Simulation summary

According to CCSD(T)//ωB97X-D3(BJ), gaseous c-C4H3F5 (name: 1,1,2,2,3-pentafluorocyclobutane) (remark: not checked against measurements; the ion is at best metastable) has an adiabatic EA (large bond elongation in the anion) of -0.46 eV and a vertical detachment energy (VDE) of the highly stretched anion of 2.66 eV.
According to RPBE//rev-vdW-DF2, CH3CH2OH on PF3/Ir(111) at a precoverage of 2.9 PF3/nm² (in-plane cell area 1.03 nm²) (remark: the same calculation in rev-vdW-DF2 missed its lab check on clean surfaces) has an adsorption energy E_ads (negative = bound) of -0.03 eV and a weakening of adsorption relative to the clean surface (positive if weaker) of -0.07 eV.
According to DFT-PBEsol, the band of the antisymmetric C-H stretch of CH3 bonded to C (2 modes per cell) at the reacting site before the step O-H* + O-Ru(EtCp)* → (O)2Ru* + EtCpH (earlier: Ru(EtCp)(dmpd) binds at O-H and loses dmpd as Hdmpd; dmpd = 2,4-dimethylpentadienyl) on amorphous SiO2 with 4.1 OH per nm² (1.5 nm² cell) (remark: not checked against measurements; one small patch, and a learned potential made the glass; rough, from few k-points) has an integrated IR absorption intensity per cell, summed over both in-plane polarisations of 58 km/mol.
At the r2SCAN-D4/SMD//B3LYP-D4 level, aqueous-phase hydrolytic cleavage of the Si–F bond of Si(OH)3-F with H3O⁺ as the acid (no additional explicit H2O molecules, 1 mol/L etchant, associative route) (remark: this method missed its lab check; with so few waters the separated reactants lie too high, so the etchant seems too reactive) shows a G_rel of the reactant complex (RC) at 25 °C, with the infinitely separated reactants set to zero of 0.2 kJ mol⁻¹, a ΔG at 25 °C from the separated reactants to the first transition state (Si–O bond formation with hydrogen transfer) of 51.7 kJ mol⁻¹, a Gibbs energy of the addition intermediate at 25 °C measured from the isolated reactants of 28.1 kJ mol⁻¹, a ΔG(separated reactants → TS2) for Si–F bond cleavage with transfer of hydrogen at 25 °C of 133.5 kJ mol⁻¹ and a Gibbs free energy change from the separated reactants to the product complex at 25 °C of 84.4 kJ mol⁻¹.